Calculated properties

alpha-sodium iridate, ε_[010] = +1.2%, uniaxial
functional: SevenNet-0 (machine-learned potential)
cell volume per atom: 11.8 Å³/atom

GaAl2SbAs2 in I-4m2, at 6 GPa
functional: LDA
cell volume per atom: 22.5 Å³/atom